When monoclinic Ni₅Pd₃B₄ [No. 8] is calculated with PBEsol (remark: doubtful: the cell and its end members may not have kept one structure), the mixing energy relative to Pd₂B and Ni₂B in the Pnnm structure is 72.66 meV/atom.